{"compound": "Ga₂Al₃O₈", "space_group": "#12", "system": "oxygen-site sulfur (site 1 of 3), 1 out of 16", "method": "LDA", "DOS near EF (about ±0.4 eV) [states/eV per atom]": 0.334}
{"compound": "NbIr₄Al₅", "space_group": "#123", "method": "rVV10", "remark": "doubtful: it includes the strain energy of another functional's geometry", "formation enthalpy [eV/atom]": -0.78}
{"compound": "L21 TaCo₂Ga", "method": "PBEsol", "remark": "doubtful: the smearing may have much effect on the result", "largest on-site spin moment [Bohr magnetons]": 0.980}
{"compound": "Co₃NiSiGe", "space_group": "#31", "system": "(100)-oriented surface, 7.4 Å thick film", "method": "HSE06", "magnetic moment per atom [μB per atom]": 0.87}